First-principles data

With LDA, we obtain for Mn6S4SeTe [Cm] (remark: not the ground state) a near-Fermi-level density of states (DOS, window half-width ≈ 0.4 eV) of 0.568 states/eV per atom, a spin polarization P close to the Fermi level of -47.48 % and a maximum local spin moment of 4.648 Bohr magnetons.